First-principles data

Formula	Symmetry	Theory	Result
GaInNAs	R3m	PET-OMat-S (machine-learned potential)	lowest optical phonon at the zone centre (negative if imaginary) 34.11 cm⁻¹
La4Mg3Ge	P4/mmm	PET-MAD-S 1.6 (machine-learned potential)	lowest optical phonon at the zone centre (negative if imaginary) 36.28 cm⁻¹
Sn3IrCa	I4mm	PET-OMAD-S (machine-learned potential)	lowest optical phonon at the zone centre (negative if imaginary) 38.82 cm⁻¹
Ga3RhY3Si2	P-62m	PET-OMat-S (machine-learned potential)	lowest optical phonon at the zone centre (negative if imaginary) 118.1 cm⁻¹
RuNbZrC	P-6m2	MACE-MPA-0 (machine-learned potential)	lowest optical phonon at the zone centre (negative if imaginary) 46.44 cm⁻¹
Nb2Li2Se3S	P3m1	MACE-MPA-0 (machine-learned potential)	lowest optical phonon at the zone centre (negative if imaginary) 42.79 cm⁻¹
InGeO3	P-31m	GGA-PBEsol	lowest optical phonon at the zone centre (negative if imaginary) 79.27 cm⁻¹; mean electronic relative permittivity 4.250; long-wavelength refractive index (mean over directions) 2.062
InGeTe	R-3m	rVV10	lowest optical phonon at the zone centre (negative if imaginary) 30.49 cm⁻¹
Al5Co6Ta	Cmmm	GGA-PBEsol	lowest optical phonon at the zone centre (negative if imaginary) 139.7 cm⁻¹
AuNi2Zr2	P4/mbm	GGA-PBEsol	lowest optical phonon at the zone centre (negative if imaginary) 72.11 cm⁻¹
Pt6Y2Si	C2/m	GGA-PBEsol	lowest optical phonon at the zone centre (negative if imaginary) 55.59 cm⁻¹
LaSc2Ga2	I4/mmm	GGA-PBEsol	lowest optical phonon at the zone centre (negative if imaginary) 107.2 cm⁻¹
Mo8W3Ta	Immm	GGA-PBEsol	lowest optical phonon at the zone centre (negative if imaginary) 137.1 cm⁻¹
Hg2Zn3Se5	Imm2	Stillinger-Weber (force field)	lowest optical phonon at the zone centre (negative if imaginary) 43.27 cm⁻¹
VNa2KSe4	I-42m	GGA-PBEsol	lowest optical phonon at the zone centre (negative if imaginary) 40.94 cm⁻¹
Mo6Nb2Ti	P-1	SevenNet-l3i5 (machine-learned potential)	lowest optical phonon at the zone centre (negative if imaginary) 97.81 cm⁻¹
TaSrBa2O6	C2/m	GGA-PBEsol	lowest optical phonon at the zone centre (negative if imaginary) 58.59 cm⁻¹
Ga3Zr5	I4/mcm	GGA-PBEsol	lowest optical phonon at the zone centre (negative if imaginary) 84.09 cm⁻¹
Zr5S2	C2/c	GGA-PBEsol	lowest optical phonon at the zone centre (negative if imaginary) 87.78 cm⁻¹
La5Se4S	I4/mmm	GGA-PBEsol	lowest optical phonon at the zone centre (negative if imaginary) 35.74 cm⁻¹
In4Pd	P4/nbm	GGA-PBEsol	lowest optical phonon at the zone centre (negative if imaginary) 42.23 cm⁻¹
SrGeF6	Fm-3m	PET-MAD-S 1.6 (machine-learned potential)	lowest optical phonon at the zone centre (negative if imaginary) -34.09 cm⁻¹
Mg3Ag2Ga9	C2/m	GGA-PBEsol	lowest optical phonon at the zone centre (negative if imaginary) 35.43 cm⁻¹
Sn5AuP4	I4/mmm	PET-MAD-S 1.6 (machine-learned potential)	lowest optical phonon at the zone centre (negative if imaginary) -43.82 cm⁻¹
MoZrO4	Cmmm	MACE-MPA-0 (machine-learned potential)	lowest optical phonon at the zone centre (negative if imaginary) -54.68 cm⁻¹
Sc4YN5	C2/m	GGA-PBEsol	lowest optical phonon at the zone centre (negative if imaginary) 182.7 cm⁻¹
HgTeCl	P-1	rVV10	lowest optical phonon at the zone centre (negative if imaginary) 29.44 cm⁻¹
Mo3WC4	Pmn2_1	GGA-PBEsol	lowest optical phonon at the zone centre (negative if imaginary) 140.3 cm⁻¹
BiCu3S4	Pmn2_1	PET-OMAD-S (machine-learned potential)	lowest optical phonon at the zone centre (negative if imaginary) -60.33 cm⁻¹
In2GeSTe2	P3m1	GGA-PBEsol	lowest optical phonon at the zone centre (negative if imaginary) 56.06 cm⁻¹
GaIn2Mg3Ca3	P-62m	GGA-PBEsol	lowest optical phonon at the zone centre (negative if imaginary) 82.10 cm⁻¹
IrLaGe	P6_3/mmc	GGA-PBEsol	lowest optical phonon at the zone centre (negative if imaginary) 62.66 cm⁻¹